[r²SCAN] titanium bismuth nitride Ti6BiN in R-3m, No. 166: PDOS(EF) of titanium 3d orbitals per eV per atom of Ti = 0.85, PDOS(EF) of bismuth 6s orbitals per eV per atom of Bi = 0.020, PDOS(EF) of bismuth 6p orbitals per eV per atom of Bi = 0.063, PDOS(EF) of nitrogen 2p orbitals per eV per atom of N = 0.034
[r²SCAN] intermetallic La2MgIr2Al in Ibam, No. 72: cell volume per atom = 22.0 Å3/atom